Computed values

We ran r2SCAN on a (11-20)-oriented rhombohedral LaIrAl2 surface (R3m) (6.5 Å thick) and found that its theoretical energy band gap is 0.00 eV.
We ran evGW@r2SCAN on monoclinic Li5CuO4 (C2/m) and found that its theoretical energy band gap is 4.59 eV.
When a (1 1 0)-oriented CsCl-type UAs surface (7.3 Å thick) is calculated with HSEsol, the theoretical energy band gap is 0.00 eV. Measurements on bulk UAs (Fm-3m) find a band gap of 0 eV (a metal, no gap).
When triclinic CuAgPbTe3 (P1) is calculated with HSE06, the theoretical energy band gap is 0.00 eV.
We ran HSE06 on a (1 0 0)-oriented monoclinic Li2HgHF6 surface (C2/m) (5.6 Å thick) and found that its theoretical energy band gap is 0.00 eV.
When a (1 1 0)-oriented cubic Fr2Se surface (Fm-3m) (11.9 Å thick) is calculated with PBEsol, the theoretical energy band gap is 1.24 eV.
When triclinic Hf4CN2 (P1) is calculated with HSE06, the theoretical energy band gap is 0.00 eV.
We ran HSE06 on Mg2SnGeN4 (Pc) and found that its theoretical energy band gap is 3.13 eV.
We ran PBEsol on monoclinic ZnSb2 (P2_1/c) and found that its theoretical energy band gap is 0.29 eV.
We ran HSE12 on hexagonal BaNi2Si (P6_3/mmc) and found that its theoretical energy band gap is 0.00 eV.
When CaNbB4 (P6/mmm) is calculated with PBEsol, the theoretical energy band gap is 0.00 eV.
When a (11-20)-oriented trigonal ordered Sr0.5Ca0.5AgAs surface (P-3m1) (11.1 Å thick) is calculated with HSE06, the theoretical energy band gap is 0.52 eV.
We ran HSE06 on a (10-10)-oriented slab of Sc6Zr2Ag (about 15 Å thick, orientation given in the ordered crystal's axes, with hafnium in place of the outermost scandium) and found that its theoretical energy band gap is 0.00 eV.
When rhombohedral ScBr3 (R-3) is calculated with HSE12, the theoretical energy band gap is 4.63 eV. Measurements on it find an optical gap of 3.5 eV (p to d band edge, approximate, optical absorption).
We ran HSE06 on a (1 0 0)-oriented monoclinic Nb3WMo6 surface (P2_1/m) (15.0 Å thick) and found that its theoretical energy band gap is 0.00 eV.
We ran HSE06 on a (0 0 1)-oriented tetragonal TaNi surface (P4/nmm) (17.3 Å thick) and found that its theoretical energy band gap is 0.00 eV.
We ran HSE06 on a (1 0 0)-oriented tetragonal PuOCl surface (P4/nmm) (3.9 Å thick) (remark: doubtful) and found that its theoretical energy band gap is 2.67 eV.
When a (10-10)-oriented trigonal Y3PTe2 surface (P-3m1) (10.7 Å thick) is calculated with SCAN+rVV10, the theoretical energy band gap is 0.00 eV.
When tetragonal MoOI4 (I4/m) is calculated with HSE06, the theoretical energy band gap is 0.00 eV.
We ran HSE06 on Fe2Bi3SbF16 (Cm) and found that its theoretical energy band gap is 3.24 eV.
When a (0 1 0)-oriented monoclinic K2PbSSe surface (P2_1/m) (8.6 Å thick) is calculated with r2SCAN, the theoretical energy band gap is 2.30 eV.
We ran mBEEF on the (010) surface of Sc2Se3 (P21/m) (7.6 Å film) and found that its theoretical energy band gap is 1.93 eV. Experimentally, bulk Sc2Se3 (Fddd) has a band gap of 2.13 eV.
We ran r2SCAN on tetragonal Zr3Au2In (P4/mmm) and found that its theoretical energy band gap is 0.00 eV.
When a (11-20)-oriented slab of FrLuSe2 (about 8 Å thick, orientation given in the ordered crystal's axes, with thallium in place of the outermost francium) is calculated with HSE06, the theoretical energy band gap is 2.25 eV.
When a (0 1 0)-oriented monoclinic KRuPb2O6 surface (P2_1/c) (9.4 Å thick) is calculated with HSE06, the theoretical energy band gap is 0.00 eV.
We ran revTPSS on tetragonal La2Ag4AlCdIn2 (P4mm) and found that its theoretical energy band gap is 0.00 eV.
When monoclinic ordered GeMgSe1.5Te0.5 (Cm) is calculated with HSE06, the theoretical energy band gap is 1.02 eV.
When a (11-20)-oriented hexagonal perovskite BaNiO3 surface (5.6 Å thick) is calculated with PBEsol, the theoretical energy band gap is 0.88 eV.
When the (010) surface of Be2Zn3SSe4 (Cm) (5.7 Å film) is calculated with r2SCAN, the theoretical energy band gap is 2.49 eV.
We ran HSE06 on the (11-20) surface of Ti2RhNiSb2 (R3m) (6.3 Å film) and found that its theoretical energy band gap is 0.00 eV.
When SnSiGe2 (Imm2) is calculated with HSE06, the theoretical energy band gap is 0.27 eV.
We ran r2SCAN+rVV10 on a (1 0 1)-oriented tetragonal Ta4NiP surface (P4/mcc) (5.7 Å thick) and found that its theoretical energy band gap is 0.00 eV.